When the (11-20) trigonal HfNi2As2 surface (P-3m1, trigonal) (7.9 Å thick layer) is calculated with LDA, the work function is 4.84 eV.
When the (11-20) rhombohedral IrRh2Pt surface (R-3m, rhombohedral) (4.1 Å thick layer) is calculated with r2SCAN, the average nearest-neighbor distance ⟨d_NN⟩ is 2.559 Å, the separation of the film's two opposite outermost atomic planes is 2.656 Å and the closest atom–atom distance is 2.427 Å.
When β-HgB4O7 is calculated with HISS (remark: doubtful), the theoretical largest gap near E_F is 4.559 eV.
When a substitutional Pb impurity at the Mg site in orthorhombic MgPtPdAu (Pmmm, orthorhombic) (1-in-8 replacement) is calculated with HSE06, the density of states within about 0.4 eV of the Fermi energy is 0.329 states/eV per atom.
We ran HISS on the (10-11) surface of TiAg2 (P6/mmm) (11.1 Å film) and found that its work function is 4.15 eV.
We ran HSE12s on a (0001) film of Sc3Zr (approximately 8 Å thick) and found that its work function is 3.95 eV.
When a substitutional Cr impurity at the Si site (site 3 of 4) in monoclinic SnSi2N4 (Pm, monoclinic) (1-in-8 replacement) is calculated with LDA, the M_tot per cell is 2 μ_B and the maximum site-projected spin moment is 1.878 μ_B.
When hexagonal ScTe (P63/mmc, hexagonal) is calculated with r2SCAN+D3(BJ), the density of states within about 0.4 eV of the Fermi energy is 0.627 states/eV per atom.
When a neutral Fe vacancy defect in calcite-type FeBO3 (40-atom supercell) is calculated with PBEsol, the average outward breathing displacement of the defect's nearest neighbours is 0.227 Å and the largest atomic shift in the host crystal is 0.281 Å.
We ran r2SCAN+rVV10 on a substitutional Al impurity at the Sn site in tetragonal perovskite SnTiO3 (P4mm, tetragonal) (Al doping level: 25%) and found that its M_tot per cell is 1 μ_B and its maximum site-projected spin moment is 0.274 μ_B.
We ran HSE12s on the (100) tetragonal HfTaC2 surface (P4/nmm, tetragonal) (6.4 Å thick layer) and found that its density of states within about 0.2 eV of the Fermi energy is 0.361 states/eV per atom.
We ran r2SCAN on hexagonal Ti4InGeC2 (P-6m2, hexagonal) and found that its cell volume per atom is 14.2 Å³ per atom.
We ran MGGAC on tetragonal Pt5GaP (P4/mmm, tetragonal) and found that its density of states within about 0.4 eV of the Fermi energy is 0.183 states/eV per atom.
When tetragonal Y2Ni3TiGe4 (P-4m2, tetragonal) is calculated with HSE12s, the density of states within about 0.4 eV of the Fermi energy is 0.334 states/eV per atom.
We ran HISS on cubic PdNiSb (F-43m, cubic) and found that its density of states within about 0.2 eV of the Fermi energy is 0.429 states/eV per atom and its average v_F is 10.14 10⁵ m/s.
We ran TPSS on the (001) Ruddlesden-Popper Sr2TiO4 surface (18.8 Å thick layer) and found that its CBM depth below vacuum is 1.87 eV.